First-principles data

DFT-PBEsol run on Ba5Bi2OSe (P4/mmm), on the lattice of Ba5Bi2OTe finished: directional harmonic mean hole mass ⟨1/m_h*⟩⁻¹ = 0.170 m_e, Voigt–Reuss–Hill shear modulus = 19.45 GPa, E_Hill = 48.23 GPa, C11 = 62.49 GPa, C12 = 16.48 GPa
DFT-PBEsol run on SiSn (#156) finished: theoretical band gap = 0.22 eV
EV93 run on C4H9N7 (#11), at p = 4 GPa (remark: doubtful) finished: electron effective mass = 3.21 m_e
DSH run on Ca2ZrO4 (#139) finished: theoretical direct gap E_g,dir = 6.321 eV
r2SCAN+D3(BJ) run on NaC9H7O7 (#2), uniaxial [001] strain of -0.5% finished: theoretical direct gap E_g,dir = 3.592 eV
v2-sregTM run on W3MoCu2Co10 (#123) finished: theoretical band gap = 0.00 eV
DFT-r2SCAN run on NiAlAsSe (R3m), on the lattice of ZnAlAsSe finished: DOS near E_F (about ±0.2 eV) = 0.496 states/eV per atom, Fermi velocity averaged over the Fermi surface = 3.039 10⁵ m/s, spin polarization near the Fermi level = -43.49 %, highest spin magnetic moment among all atomic sites = 1.267 Bohr magnetons
optB88-vdW run on RuIrO4 (#65), uniaxial [010] strain of +3% finished: average volume per atom = 11.0 Å3/atom
PBEsol+DMFT run on 2H-niobium disulphide (#194), +1.5% (0001) biaxial strain finished: theoretical band gap = 0.00 eV; vs experiment: unstrained NbS2 (2H, P63/mmc): band gap 0 eV (a metal, no gap)
MACE-MPA-0 (machine-learned potential) run on CeCuHf2N4 (Cmcm), +2.4% biaxial strain in the (001) plane, other dimensions held finished: strain energy E_s = 18.75 meV atom⁻¹, average in-plane stress (tensile positive) = 9.613 GPa
DFT-PBEsol run on FeZn6 (Fm-3m), spins ferromagnetic finished: net spin moment = 0.14 Bohr magnetons per atom
rVV10 run on C14H16Cl2N2O6 (#2), at p = 4 GPa (remark: doubtful: the cell isn't fully relaxed) finished: electron effective mass = 7.07 m_e
rev-vdW-DF2 run on C6H4N2Se (#14) (remark: doubtful) finished: electron effective mass = 2.72 m_e
B3LYP run on BePb3S4 (#121), at the lattice parameters of BeHg3S4 finished: theoretical direct gap E_g,dir = 0.232 eV
MS2 run on AgGa4AlSe8 (P-42m) finished: directional harmonic mean hole mass ⟨1/m_h*⟩⁻¹ = 0.934 m_e
DFT-r2SCAN run on Pb2CaNP (P4/mmm) finished: ΔE_f = -0.02 eV per atom